DFT results

tetragonal CsLiTeO₄ (#82); DFT-PBE; mean electron mass 0.77 electron masses
orthorhombic InAl₂Sb₂As (#44); DFT-PBEsol; mean electron mass 0.06 electron masses
monoclinic lead diselenite (PbSe₂O₅) (#14), -1.5% axial strain in the [010] direction; DFT-r2SCAN; mean electron mass 1.66 electron masses
orthorhombic SrPbTi₂O₆ (#38), (001)-plane biaxial strain: -3%; DFT-PBEsol (remark: doubtful); mean electron mass 0.90 electron masses